[PBEsol on r2SCAN geometries] CoSi2 (cobalt disilicide) (Fm-3m), Ni impurity, chemical-potential range limited by precipitation of the pure elements or by vacancies forming spontaneously, without other compounds as competing phases (remark: not checked against measurements): activation energy for interstitial diffusion at equilibrium under Co-rich conditions, referenced to the most stable site = 2.90 eV, activation energy for interstitial diffusion at equilibrium under Si-rich conditions, referenced to the most stable site = 3.70 eV
[optB86b-vdW on r2SCAN geometries] Ta (tantalum metal) (Im-3m), Si impurity (remark: the same calculation in r2SCAN missed its lab check): Q_int (equilibrium, from the most stable site) = 3.37 eV
[DFT (r2SCAN)] NiSi (Pnma), dissolved Al, rich limits set by the pure elements or spontaneous vacancies, ignoring other compounds (remark: not checked against measurements): activation energy for interstitial diffusion at equilibrium under Ni-rich conditions, referenced to the most stable site = 4.88 eV, activation energy for interstitial diffusion at equilibrium under Si-rich conditions, referenced to the most stable site = 3.93 eV
[DFT (r2SCAN)] V2N (divanadium nitride) (P-31m), W impurity, chemical-potential range limited by precipitation of the pure elements or by vacancies forming spontaneously, without other compounds as competing phases (remark: not checked against measurements; this route is in doubt): activation energy for interstitial diffusion at equilibrium under V-rich conditions, referenced to the most stable site = 7.03 eV, activation energy for interstitial diffusion at equilibrium under N-rich conditions, referenced to the most stable site = 8.67 eV
[RPBE on r2SCAN geometries] Ti5Si3 (P63/mcm), dissolved Ag, rich limits set by the pure elements or spontaneous vacancies, ignoring other compounds (remark: not checked against measurements): activation energy for interstitial diffusion at equilibrium under Ti-rich conditions, referenced to the most stable site = 1.90 eV, activation energy for interstitial diffusion at equilibrium under Si-rich conditions, referenced to the most stable site = 2.13 eV
[optB86b-vdW on r2SCAN geometries] TiB2 (titanium diboride) (P6/mmm), Co impurity, chemical-potential range limited by precipitation of the pure elements or by vacancies forming spontaneously, without other compounds as competing phases (remark: not checked against measurements; may not be converged with the cell's size; this route is in doubt): activation energy for interstitial diffusion at equilibrium under Ti-rich conditions, referenced to the most stable site = 4.97 eV, activation energy for interstitial diffusion at equilibrium under B-rich conditions, referenced to the most stable site = 5.98 eV
[optB86b-vdW on r2SCAN geometries] Mo2N (I41/amd), dissolved Ru, rich limits set by the pure elements or spontaneous vacancies, ignoring other compounds (remark: not checked against measurements; the host's order may not be its lowest; the perfect host can distort, which makes this less sure; a lower, rearranged form of the interstitial may be missing; a lower, disordered structure isn't counted; this route is in doubt): activation energy for interstitial diffusion at equilibrium under Mo-rich conditions, referenced to the most stable site = 5.95 eV, activation energy for interstitial diffusion at equilibrium under N-rich conditions, referenced to the most stable site = 6.20 eV
[RPBE on r2SCAN geometries] Ti2N (dititanium nitride) (P42/mnm), Ni impurity, chemical-potential range limited by precipitation of the pure elements or by vacancies forming spontaneously, without other compounds as competing phases (remark: not checked against measurements): activation energy for interstitial diffusion at equilibrium under Ti-rich conditions, referenced to the most stable site = 1.10 eV, activation energy for interstitial diffusion at equilibrium under N-rich conditions, referenced to the most stable site = 2.36 eV
[DFT (r2SCAN)] TiC (titanium monocarbide) (Fm-3m), Au impurity, chemical-potential range limited by precipitation of the pure elements or by vacancies forming spontaneously, without other compounds as competing phases (remark: not checked against measurements): activation energy for interstitial diffusion at equilibrium under Ti-rich conditions, referenced to the most stable site = 7.82 eV, activation energy for interstitial diffusion at equilibrium under C-rich conditions, referenced to the most stable site = 7.02 eV
[PBEsol on r2SCAN geometries] Ta2N (ditantalum nitride) (P-31m), Ru impurity, chemical-potential range limited by precipitation of the pure elements or by vacancies forming spontaneously, without other compounds as competing phases (remark: not checked against measurements; a lower, disordered structure isn't counted; this route is in doubt): activation energy for interstitial diffusion at equilibrium under Ta-rich conditions, referenced to the most stable site = 5.25 eV, activation energy for interstitial diffusion at equilibrium under N-rich conditions, referenced to the most stable site = 6.83 eV
[PBEsol on r2SCAN geometries] ZrN (Fm-3m), dissolved Pt, rich limits set by the pure elements or spontaneous vacancies, ignoring other compounds (remark: not checked against measurements): activation energy for interstitial diffusion at equilibrium under Zr-rich conditions, referenced to the most stable site = 7.76 eV, activation energy for interstitial diffusion at equilibrium under N-rich conditions, referenced to the most stable site = 7.95 eV
[optB86b-vdW on r2SCAN geometries] WC (tungsten carbide) (P-6m2), Ni impurity, chemical-potential range limited by precipitation of the pure elements or by vacancies forming spontaneously, without other compounds as competing phases (remark: not checked against measurements): activation energy for interstitial diffusion at equilibrium under W-rich conditions, referenced to the most stable site = 5.72 eV, activation energy for interstitial diffusion at equilibrium under C-rich conditions, referenced to the most stable site = 6.21 eV
[optB86b-vdW on r2SCAN geometries] Ta4N3 (I4/mmm), W impurity, ordered compound, chemical-potential bounds set by the pure elements or by vacancy formation energy reaching zero, other compounds ignored (remark: not checked against measurements): activation energy for interstitial diffusion at equilibrium under Ta-rich conditions, referenced to the most stable site = 10.21 eV, activation energy for interstitial diffusion at equilibrium under N-rich conditions, referenced to the most stable site = 11.00 eV
[PBEsol on r2SCAN geometries] NbN (niobium mononitride) (P-6m2), Ru impurity, chemical-potential range limited by precipitation of the pure elements or by vacancies forming spontaneously, without other compounds as competing phases (remark: not checked against measurements): activation energy for interstitial diffusion at equilibrium under Nb-rich conditions, referenced to the most stable site = 8.45 eV, activation energy for interstitial diffusion at equilibrium under N-rich conditions, referenced to the most stable site = 11.12 eV
[optB86b-vdW on r2SCAN geometries] MoC (molybdenum monocarbide) (P-6m2), Al impurity, chemical-potential range limited by precipitation of the pure elements or by vacancies forming spontaneously, without other compounds as competing phases (remark: not checked against measurements): activation energy for interstitial diffusion at equilibrium under Mo-rich conditions, referenced to the most stable site = 4.56 eV, activation energy for interstitial diffusion at equilibrium under C-rich conditions, referenced to the most stable site = 5.01 eV
[optB86b-vdW on r2SCAN geometries] VN (P-6m2), dissolved Co, rich limits set by the pure elements or spontaneous vacancies, ignoring other compounds (remark: not checked against measurements): activation energy for interstitial diffusion at equilibrium under V-rich conditions, referenced to the most stable site = 6.25 eV, activation energy for interstitial diffusion at equilibrium under N-rich conditions, referenced to the most stable site = 8.99 eV